Simulation summary

Formula	System	Method	Remark	Result
the reaction NH3* → NH2* + H* on Rh(211) precovered with 1.7 (MeCp) per nm²	1.78 nm² cell	optB88-vdW//rev-vdW-DF2	the same calculation in rev-vdW-DF2 missed its lab check on clean surfaces' barriers; the layer has a lower arrangement that the search missed	E<sub>TS</sub> − E<sub>IS</sub>, with the adsorbed reactant as initial state 0.99 eV; reverse activation energy relative to the separately adsorbed products 1.52 eV
the reaction Ru(CH2CHCHCH2)(PhEt)* → Ru(PhEt)* + CH2CHCHCH2* on Ru(10-11)	PhEt: ethylbenzene	rev-vdW-DF2	this method missed its lab check; an adsorbate's ring lies on the surface, and has nearly left its metal	E<sub>TS</sub> − E<sub>IS</sub>, with the adsorbed reactant as initial state 0.12 eV
SiH<sub>3</sub>N(CH<sub>3</sub>)<sub>2</sub>* → SiH<sub>2</sub>N(CH<sub>3</sub>)<sub>2</sub>* + H* on Ni/Si-terminated NiSi(111) with 1.9 Me-amd per nm²	1.54 nm² cell, Me-amd: N,N'-dimethylacetamidinate	r2SCAN+rVV10//rev-vdW-DF2	the same calculation in rev-vdW-DF2 missed its lab check on clean surfaces' barriers; the layer rearranges into a higher form than its reference, and a lower one may exist; an adsorbed state may be short-lived; the search may have missed a lower arrangement of the layer	E<sub>TS</sub> − E<sub>IS</sub>, with the adsorbed reactant as initial state 0.38 eV
surface step Ta(N(CH<sub>3</sub>)<sub>2</sub>)4(NH<sub>2</sub>)* → Ta(N(CH<sub>3</sub>)<sub>2</sub>)3(NH<sub>2</sub>)* + N(CH<sub>3</sub>)<sub>2</sub>*, ε-TaN(10-11), N termination	-	RPBE//rev-vdW-DF2	-	E<sub>TS</sub> − E<sub>IS</sub>, with the adsorbed reactant as initial state 0.12 eV
N<sub>2</sub>O* → NO* + N* on Ir(111) precovered with 2.9 CH<sub>2</sub>CHCH<sub>2</sub>/nm²	1.03 nm² cell	rev-vdW-DF2	this method missed its lab check on clean surfaces' barriers; the barrier may be far too high, as the path may not begin at the reactant's lowest pose	E<sub>TS</sub> − E<sub>IS</sub>, with the adsorbed reactant as initial state 0.76 eV; reverse activation energy relative to the separately adsorbed products 1.91 eV; apparent activation energy relative to the gas-phase reactant -0.22 eV; change in transition-state energy from the clean surface, with both energies relative to the gas 0.03 eV
CoH(PF<sub>3</sub>)<sub>4</sub>* → CoH(PF<sub>3</sub>)<sub>3</sub>* + PF<sub>3</sub>* on H-precovered, Si-terminated CoSi<sub>2</sub>(111) (8.1 H/nm²)	1.49 nm² cell	r2SCAN+rVV10//rev-vdW-DF2	the same calculation in rev-vdW-DF2 missed its lab check on clean surfaces' barriers; the layer has a lower arrangement that the search missed; only an estimate, as no saddle converged	E<sub>TS</sub> − E<sub>IS</sub>, with the adsorbed reactant as initial state 1.75 eV; apparent activation energy relative to the gas-phase reactant 1.01 eV; change in transition-state energy from the clean surface, with both energies relative to the gas -0.28 eV
the reaction Al(CH3)2Cl* → Al(CH3)Cl* + CH3* on Al/Sc-terminated Al3Sc(111) precovered with 10.3 Sc per nm²	1.16 nm² cell	RPBE//rev-vdW-DF2	the surface itself rearranges; the program warned about an electronic state; an adsorbed state may be short-lived; it may split as it lands; the barrier may be too high, as the path starts above the reactants' lowest state	E<sub>TS</sub> − E<sub>IS</sub>, with the adsorbed reactant as initial state 1.00 eV
reaction AlH(CH3)2* → AlH(CH3)* + CH3* on Al-terminated γ-TiAl(110) precovered with 4.4 N(CH3)2 per nm²	1.37 nm² cell	r2SCAN+rVV10//rev-vdW-DF2	the same calculation in rev-vdW-DF2 missed its lab check on clean surfaces' barriers; the layer rearranges into a higher form than its reference, and a lower one may exist; an adsorbed state may be short-lived; only an estimate, as no saddle converged; the slab's lower magnetic state isn't used; further bonds break past the saddle	E<sub>TS</sub> − E<sub>IS</sub>, with the adsorbed reactant as initial state 0.65 eV
Mo(NH<sub>2</sub>)(PF<sub>3</sub>)<sub>4</sub>* → Mo(NH<sub>2</sub>)(PF<sub>3</sub>)<sub>3</sub>* + PF<sub>3</sub>* on the Mo/N-terminated β-Mo<sub>2</sub>N(001) surface	-	RPBE//rev-vdW-DF2	only an estimate, as no saddle converged; the top lies below the separated reactants or products	E<sub>TS</sub> − E<sub>IS</sub>, with the adsorbed reactant as initial state -0.16 eV
the reaction HCl* → Cl* + H* on Si-terminated PtSi(011) (axes b < a < c) precovered with 6.3 Cl per nm²	1.58 nm² cell	rev-vdW-DF2	this method missed its lab check on clean surfaces' barriers; the surface itself rearranges	E<sub>TS</sub> − E<sub>IS</sub>, with the adsorbed reactant as initial state 0.69 eV; apparent activation energy relative to the gas-phase reactant 0.52 eV; change in transition-state energy from the clean surface, with both energies relative to the gas 0.63 eV
elementary step TiF<sub>4</sub>* → TiF<sub>3</sub>* + F* on Al<sub>3</sub>Ti(110) (Al termination) with CH<sub>3</sub>CH(CH<sub>2</sub>)CH<sub>3</sub> pre-adsorbed at 3.6 per nm²	1.4 nm² cell	RPBE//rev-vdW-DF2	the saddle has no imaginary mode on a rigid slab; the layer rearranges into a higher form than its reference, and a lower one may exist; the reactant is unbound in this method, so this means little	E<sub>TS</sub> − E<sub>IS</sub>, with the adsorbed reactant as initial state 0.98 eV
dissociation of adsorbed SiBr<sub>2</sub>Cl<sub>2</sub> into adsorbed SiBr<sub>2</sub>Cl and adsorbed Cl on the Si-terminated (021) surface of ZrSi<sub>2</sub> (c < a < b setting)	-	rev-vdW-DF2	this method missed its lab check; DFT didn't follow the whole path	E<sub>TS</sub> − E<sub>IS</sub>, with the adsorbed reactant as initial state 0.18 eV; apparent activation energy relative to the gas-phase reactant -0.27 eV